{"formula": "pair of neutral Mo and Te atoms in vacuum", "case": "head-on approach along the lowest potential curve found, at the stated c.m. energy", "xc": "scalar-relativistic CCSD(T)", "remark": "not checked against measurements", "r_min at 1 eV [angstrom]": 2.005, "r_min at 3 eV [angstrom]": 1.918, "r_min at 10 eV [angstrom]": 1.746, "r_min at 30 eV [angstrom]": 1.531, "r_min at 100 eV [angstrom]": 1.235, "r_min at 300 eV [angstrom]": 0.963}